First-principles data

Compound  Functional  Bulk modulus B [GPa]  experiment
beta-mercury sulfide  PBEsol  60  HgS (phase not stated): bulk modulus 68.6 GPa